Calculated properties

single Zn atom adsorbed at the B step edge (triangular microfacet) of Ag(111)
functional: RPBE
energy change on moving from the terrace to the foot of the step: -0.291 eV

V_O near the orthorhombic Hf0.5Zr0.5O2(100)/amorphous Al2O3 interface, interface 1, depth 1.3 Å into a-Al2O3, 3 aluminum neighbors
functional: HSE06
remark: one site in one model; a metastable level; this method missed its lab check; includes rebonding
vertical transition level ε_v(+1 → 0) above the orthorhombic Hf0.5Zr0.5O2 valence band maximum: 5.13 eV
reorganisation energy released in charge state 0 after vertical charge transition from +1: 1.80 eV
vertical transition level ε_v(0 → +1) above the orthorhombic Hf0.5Zr0.5O2 valence band maximum: 1.39 eV
reorganisation energy released in charge state +1 after vertical charge transition from 0: 1.94 eV
configuration-coordinate difference ΔQ between the +1 and 0 charge states: 6.6 amu^½ Å

bulk ZnTe (F-43m) in which 3.12% of the tellurium sites are occupied by phosphorus (impurity density 5.6×10²⁰ cm⁻³), without spin-orbit coupling, r2SCAN+rVV10 cell size and shape kept as before doping, periodically spaced neutral dopants
functional: r2SCAN
remark: the same calculation in HSE06 missed its lab check
calculated change in the gap between the host-like VBM and CBM on doping: -0.034 eV

a single V adatom on bare MgO(100)
functional: HSE06//r2SCAN+rVV10
remark: the same calculation in r2SCAN+rVV10 missed its lab check on barriers; functionals disagree on its spin
activation energy for adatom hopping along the easiest direction: 0.451 eV

bare monoclinic HfO2(001), surface O atom (bonded to 2 Hf, and to Hf of the adsorbate; 0.2 Å above the adsorbate-free surface's top heavy atom) beside intact adsorbed HfCl4, coverage 0.95 per nm²
functional: r2SCAN on r2SCAN+rVV10 geometries
remark: the surface is metastable, as it has a lower form; partly dissociated, with a bond stretched by over 18%; a bond of the surface opens
ground-state Bader charge of O: -1.27 e
Bader charge of O with the core hole (hole charge included): -0.78 e

InGaZnO4 (IGZO) (space group P2/m, no. 10), hafnium incorporated on the indium sublattice next to zinc on the gallium site (HfIn–ZnGa), Ga and Zn ordered in rows, charge +1, spin 1/2, on the In site with 6 O at a mean 2.19 Å, about Cs symmetry, nucleus: Zn with 4 O at 1.96 to 1.99 Å, part of the defect, 2.64 Å from the atom with the most spin
functional: DD-PBE0 on HSE06 geometries
⁶⁷Zn quadrupolar coupling constant C_Q: 3.50 MHz
local spin population from Voronoi analysis: 0.003 electrons

Hf0.5Zr0.5O2:Ba (Pca2₁, 6.25% cation-site substitution, 3.12% of O sites vacant for charge balance), (111)-oriented film at -2% epitaxial strain, biaxial, one Hf15Zr15Ba2O62 special quasirandom structure, uniform switching through the Pbcm phase, oxygen ions passing through the cation planes
functional: r2SCAN+rVV10
saddle-point volume per cation site: 33.15 Å3
calculated VBM–CBM gap (at the transition state): 4.09 eV

GaP (F-43m) with Ge on 3.12% of the P sites (7.7×10²⁰ cm⁻³), periodic array of neutral dopants, at the undoped r2SCAN lattice, no spin-orbit coupling
functional: HSE06 on r2SCAN geometries
remark: not checked against measurements
Fermi level depth below the valence band maximum (undoped host, rigid-band approximation, same hole concentration): 0.219 eV
density of states at the Fermi energy for a rigid-band model of the pristine host with equal hole density: 5.4e+21 per eV per cm³

surface-hydroxylated m-ZrO2(-111) (4.5 OH_br/nm²), N atom (in C16H41HfN4; bonded to H, 2 C and Hf; donating an H bond to O) of reacted Hf(NEt2)4 (turned into C16H41HfN4 (with H from the slab, on O)), 0.56 nm⁻² coverage
functional: HSE06 ΔSCF on r2SCAN+rVV10 geometries
remark: not checked against measurements; other products may be lower
ΔE_B(N 1s) vs. N bonded to 2 C and Hf in gas-phase Hf[N(C2H5)2]4: 1.48 eV

α-quartz SiO2(10-10) with 7.6 vicinal silanols per nm², after adsorbing 6.1 HCl per nm², 1.31 nm² cell
functional: rev-vdW-DF2//r2SCAN+rVV10
shift of the vacuum level from the unmodified surface, relative to the potential deep in the slab: 0.69 eV

θ-TaN(0001), with a full layer of NH in the places of the next N, Cl atom (in Cl3Ta; bonded to Ta; accepting an H bond from N; Cl-Ta 2.39 Å; one of 2 alike) of the adsorbed product of the step N-TaCl4* + H → N-TaCl3* + HCl (earlier: TaCl5 binds at N-H and loses Cl as HCl), coverage 1.12 per nm²
functional: r2SCAN ΔSCF on r2SCAN+rVV10 geometries
remark: not checked against measurements; an idealized termination; the program warned about the relaxation's electronic state; the slab is probably too thin, so it may be 0.4 eV off; the product may have lower forms
ΔE_B(Cl 2p3/2) + Φ(adsorbate-free surface), relative to the average over 5 Cl bonded to Ta in gaseous TaCl5: -5.07 eV
initial-state part of the Cl 2p3/2 shift (relative to Cl bonded to Ta in gaseous TaCl5, a mean over 5 such atoms, after adding the adsorbate-free surface's work function): -3.38 eV
final-state (screening) part of the Cl 2p3/2 shift (relative to Cl bonded to Ta in gaseous TaCl5, a mean over 5 such atoms, after adding the adsorbate-free surface's work function): -1.69 eV

GaP (gallium(III) phosphide), nickel incorporated on the gallium sublattice (NiGa), total spin moment of 3 μB in the 0 charge state and 2 μB in the -1 charge state
functional: HISS
remark: such values missed their lab check
relaxation energy in charge state 0, from the equilibrium geometry of charge state -1: 0.18 eV
dimensionless Huang–Rhys coupling constant S for the defect relaxing in charge state 0 from its charge -1 geometry: 8.5
effective mode energy in charge state 0, one-dimensional 0/-1 configuration coordinate: 19 meV
relaxation energy in charge state -1, from the equilibrium geometry of charge state 0: 0.15 eV
dimensionless Huang–Rhys coupling constant S for the defect relaxing in charge state -1 from its charge 0 geometry: 6.7
effective mode energy in charge state -1, one-dimensional 0/-1 configuration coordinate: 20 meV

HfZrO4 (HZO) (space group Pc, no. 7), gallium incorporated on the hafnium sublattice next to the hydrogen interstitial (Ga(Hf)–H(i)), polar orthorhombic phase, Hf and Zr in alternate (001) planes, charge +1, spin 1/2, about C1 symmetry, nucleus: Zr with 7 O at 2.04 to 2.28 Å, 2.14 Å from the atom with the most spin
functional: DD-PBE0 on HSE06 geometries
remark: a lower, rearranged state exists; the isotropic part lacks core polarization
b(⁹¹Zr) (axial hf coupling, A∥ = a + 2b): -0.36 MHz

Ruddlesden-Popper phase Ba4Ti3O10, (001) film, +2% biaxial strain, Fmm2, axes of the ideal Ruddlesden-Popper cell with a ≤ b
functional: PBEsol on r2SCAN+rVV10 geometries
remark: not checked against measurements
average Born effective charge of O along the a axis: -2.75 e
mean oxygen dynamical effective charge along the b axis: -2.75 e
average Born effective charge of O along the c axis: -2.90 e

shorted capacitor of wurtzite Al0.67Sc0.33N (0001) on Ti-ended TiN(111) and under W(110), 8 cation planes thick, ordered alloy with zigzag chains of the rarer cation, rock-salt TiN and bcc W strained to fit the film, abrupt single-domain model, at the top electrode
functional: LDA on r2SCAN+rVV10 geometries
remark: the same calculation in r2SCAN+rVV10 missed its lab check; the bottom electrode is strained by up to 5.6%; includes any change in the interface's bonding
n-type SBH difference between polarization states (away from minus toward the electrode): -0.40 eV

HfSi2 (hafnium disilicide) (space group Cmcm, no. 63), free-standing [100] nanowire (d = 0.82 nm), wire stoichiometry Hf4Si8, 12 atoms in the 1D unit cell
functional: PBEsol + non-self-consistent spin-orbit coupling on rescaled r2SCAN geometries
remark: partly reconstructed from the ideal cut
N(E_F): 0.715 states/(eV atom)

rutile stannic oxide (space group P4_2/mnm, no. 136), chromium incorporated on the tin sublattice (CrSn), charge 0, spin 1, about D2h symmetry, nucleus: Cr with 6 O at 1.93 to 1.96 Å, part of the defect and with the most spin
functional: r2SCAN on HSE06 geometries
remark: transition-metal guests' couplings missed their lab check; the orbital term is left out, and may be large; in a test radical the isotropic part was over 25% off the all-electron value
b(⁵³Cr) (hyperfine convention A∥ = a_iso + 2b): -8.36 MHz

gas-phase abstraction Rh(EtCp)(cod) + OH → Rh(cyclo[C(CHCH3)CHCHCHCH])(cod) + H2O, cod: 1,5-cyclooctadiene
functional: PBE0-D3(BJ)//ωB97X-D3(BJ)
remark: the same calculation in ωB97M-V missed its lab check on transition metals' reaction enthalpies
reaction enthalpy ΔH_r (298 K): -124.9 kJ/mol

H-decorated O vacancy near the interface of amorphous HfO2 on amorphous Al2O3, distance from interface 1 into the amorphous Al2O3: 0.9 Å
functional: r2SCAN
remark: one site in one model; a lower structure may be missing; the passivant doesn't stay bonded at the defect; a nearby site is lower; a lower state of another sort isn't counted; includes a wider rearrangement of the stack; its depth differs with its charge; not checked against measurements
binding energy with respect to atomic H (positive = exothermic binding) at E_F = E_V of amorphous HfO2: 4.13 eV

gaseous C2H5I, name: iodoethane
functional: binary-encounter-Bethe (BEB) theory on Hartree-Fock orbitals with an ωB97M-V threshold
remark: this method missed its lab check
maximum total electron ionization cross section σ_max: 11.1 Å²

N_3≡As configuration, As substituting for the dangling-bond Si, near the interface of Si3N4 on the polar GaN faces, 1.0 Å from the N-face GaN (000-1) interface (interface 2) into the amorphous Si3N4
functional: TASK
remark: one site in one model; one charge is only metastable; the glass itself may hold the carrier; includes a wider rearrangement of the stack; the same calculation in HSE06 missed its lab check
+1/0 CTL relative to the GaN VBM: -0.16 eV

NiSi2 (nickel disilicide) (space group Fm-3m, no. 225), vacancy-mediated migration of titanium, substitutional on the Ni site, paired with V_Ni
functional: RPBE on r2SCAN geometries
remark: the same calculation in r2SCAN missed its lab check; an upper bound
diffusion activation energy at constant vacancy concentration: 1.15 eV

gas-phase proton-transfer reaction IrCl(CO)3 + HI → IrI(CO)3 + HCl
functional: transition-state theory with Eckart tunneling on ωB97M-V//ωB97X-D3(BJ)
remark: this method missed its lab check on rates
log10 of the fraction of collisions leading to reaction at 100 °C (high-pressure limit): -7.9
log10 of the fraction of collisions leading to reaction at 200 °C (high-pressure limit): -7.1
log10 of the fraction of collisions leading to reaction at 300 °C (high-pressure limit): -6.5
log10 of the fraction of collisions leading to reaction at 400 °C (high-pressure limit): -6.1

Rh(100) with adsorbed BHF2
functional: optB88-vdW//rev-vdW-DF2
remark: the same calculation in rev-vdW-DF2 missed its lab check on binding energies; some starts fell apart, so it may be short-lived
harmonic ΔG_ads at 200 °C, 10 Pa: 0.87 eV
harmonic ΔG_ads at 300 °C, 10 Pa: 1.06 eV
harmonic ΔG_ads at 400 °C, 10 Pa: 1.25 eV